{"compound": "CrFe2Ni5", "space_group": "I4/mmm", "method": "PBEsol+SOC", "remark": "doubtful", "calculated band gap [eV]": 0.00}
{"compound": "Ba2PbBr3I3", "space_group": "#174", "method": "DFT-PBEsol", "calculated band gap [eV]": 2.95}
{"compound": "S", "space_group": "C2/c", "system": "+1.5% biaxial strain in the (100) plane, other dimensions held", "expt.": "unstrained S (orthorhombic, Fddd): band gap = 2.6 eV", "method": "GLLB-SC", "calculated band gap [eV]": 3.60}
{"compound": "Zr2GeAsTe2", "space_group": "#115", "method": "M06-SX", "calculated band gap [eV]": 0.00}
{"compound": "Ag3AuCd2O8", "space_group": "#2", "method": "DFT-HSE06", "calculated band gap [eV]": 2.09}
{"compound": "SiGe", "space_group": "#82", "expt.": "Si0.5Ge0.5 (alloy, amorphous): optical gap = 1.45 eV (film, hydrogenated a-Si,Ge:H, about 50 at.% Ge, glow discharge, Tauc plot)", "method": "LMBJ", "calculated band gap [eV]": 1.10}
{"compound": "Al4Ti3O12", "space_group": "#148", "method": "DD-RSH-CAM", "calculated band gap [eV]": 5.54}
{"compound": "Cr2SbTe6", "space_group": "#162", "method": "PBEsol+DMFT", "calculated band gap [eV]": 0.00}